First-principles data

r²SCAN predicts that NiSi (nickel monosilicide) (Pmmn, #59) (+2.4% uniaxial deformation along [010]) has a frequency of the lowest Γ-point optical mode (negative values denote imaginary frequencies) of 177.5 cm-1.